Calculated properties

| Crystal | Symmetry | System | Method | Remark | Result |
|---|---|---|---|---|---|
| Ba1 Cu2 Ge1 Se4 | #23 | - | HSE06 | - | formation energy from the elements -0.86 eV per atom |
| Bi3 Rh4 Sb1 Zr4 | #215 | - | vdW-DF3-opt1 | - | volume per atom 21.4 Å^3/atom |
| NbIr | P4/mmm | -0.5% uniaxial strain along [100] | HSE06 | without LO-TO splitting | highest Γ-point phonon frequency 211 cm^-1 |
| Hf1 Si1 Ti1 | #129 | uniaxial [110] strain of +2.4% | LDA | - | near-Fermi-level density of states (DOS, window half-width ≈ 0.2 eV) 0.788 states/eV per atom; E$_{strained}$ − E$_{unstrained}$ 6.218 meV atom⁻¹; axial stress under uniaxial loading (tensile positive) 5.360 GPa |
| Al3 Ga1 N1 P3 | #25 | - | r²SCAN | - | lowest optical-branch frequency at the BZ center (negative for an imaginary mode) 100.9 cm^-1 |
| Mg1 Pb4 S1 Se4 | #160 | - | PBEsol0 | - | volume per atom 33.8 Å^3/atom |
| ZnHfO3 | R3c | - | PBEsol+U | - | mean electronic dielectric constant ε$_∞$ 4.628; polarization-averaged long-wavelength refractive index 2.151; double refraction (n$_e$ − n$_o$) -0.025 |
| Au1 Ge1 Y2 | #38 | - | r²SCAN | - | formation energy from the elements -1.01 eV per atom |